{"compound": "Sr₂OF₂", "space_group": "P3̄m1", "method": "DFT (r2SCAN)", "volume [Å3/atom]": 16.6}